crystal	space group	functional	remark	highest zone-center phonon [cm-1]
FeCo2Rh	I-4m2	SevenNet-l3i5 (machine-learned potential)	without LO-TO splitting	259
Fe2Cr3O12	P21/c	r2SCAN	not the ground state; without LO-TO splitting	1029
Fe5B2	Cmmm	PBEsol	without LO-TO splitting	837
Mg3Au4Ga	P4/mmm	PBEsol	without LO-TO splitting	278